| crystal | symmetry | method | lowest optical phonon frequency at Γ (imaginary shown as negative) [cm⁻¹] | mean high-frequency relative permittivity | orientationally averaged refractive index in the long-wavelength limit | optical birefringence (extraordinary minus ordinary) |
|---|---|---|---|---|---|---|
| ScAgS2 | R-3m | DFT-PBEsol | 57.84 | 7.552 | 2.748 | 0.154 |